First-principles data

Within HSE06, a Si dangling bond (backed by three Si, a centre of the Pb family) near the interface of SiO₂/Si(001) interface (model 2) (1.1 Å into the Si from interface 1, total charge +1, reaction: Si-H → bare Si + H in a nearby bond) (remark: one path at one site in one model; this method missed its lab check) is found to have an energy of the transition state relative to the neutral passivated site alone and a hole at the valence edge of Si of 2.34 eV and an energy of the final state relative to the neutral passivated site alone and a hole at the valence edge of Si of 1.61 eV.